{"compound": "orthorhombic TiIrSi", "space_group": "Pnma", "system": "under uniaxial strain of +2.4% in the [010] direction", "method": "PBE", "average DOS within approximately ±0.4 eV of the Fermi level [states/eV per atom]": 0.647}
{"compound": "1T-titanium diselenide", "system": "+1% (0001) biaxial strain", "method": "r2SCAN+D3(BJ)", "remark": "without LO-TO splitting", "top zone-centre optical mode [cm^-1]": 303}
{"compound": "double perovskite Rb2AgSbCl6", "method": "PBEsol", "conduction-band effective mass [m_e]": 0.35}
{"compound": "monoclinic SnGe7Si4", "space_group": "Cm", "system": "-1.5% (010) biaxial strain", "method": "PET-OMat-S (machine-learned potential)", "E_strain [meV atom⁻¹]": 4.992, "average in-plane normal stress (+ tensile, − compressive) [GPa]": -2.267}
{"compound": "rhombohedral magnesium tin nitride (MgSnN2)", "space_group": "R3m", "method": "PET-MAD-S 1.6 (machine-learned potential)", "VRH shear modulus G [GPa]": 64.17, "E_Hill [GPa]": 164.5, "c11 [GPa]": 240.9, "c12 [GPa]": 85.21, "c13 [GPa]": 55.57, "c33 [GPa]": 254.5}
{"compound": "hexagonal LiGa2", "space_group": "P6/mmm", "method": "PET-MAD-S 1.6 (machine-learned potential)", "incompressibility [GPa]": 49}
{"compound": "hexagonal CaPb9Co2", "space_group": "P6/mmm", "method": "LDA", "total magnetic moment per atom [Bohr magnetons per atom]": 0.0}
{"compound": "K3SI", "space_group": "R3", "method": "PBE+D3(BJ)", "ΘD (elastic) [K]": 150.9}
{"compound": "rutile vanadium dioxide", "system": "under uniaxial strain of +2% in the [100] direction", "method": "PBEsol", "cell parameter along the c axis [Å]": 2.797, "density [g/cm^3]": 4.753, "average nearest-neighbor distance ⟨dNN⟩ [Å]": 1.906, "minimum first-shell distance around V [Å]": 1.906, "longest V–neighbour distance in the first coordination sphere [Å]": 1.927, "mean transverse normal strain [%]": -0.812, "measured": "unstrained VO2 (VO2 (R), rutile, P42/mnm): a = 4.53, c = 2.869 Å (polycrystal); unstrained VO2 (rutile, P42/mnm): density 4.67 g/cm³"}
{"compound": "orthorhombic WCoNi2", "space_group": "Pmmm", "method": "PBEsol", "remark": "not the ground state", "atomic volume [Å³ per atom]": 12}
{"compound": "cubic Ge2ZrTiO6", "space_group": "Fm-3m", "method": "PBEsol", "remark": "doubtful", "direction-averaged hole mass mh (harmonic mean) [m_e]": 1.556}
{"compound": "InBeAs", "space_group": "P63/mmc", "method": "PBEsol", "ΔEf [eV per atom]": 0.1}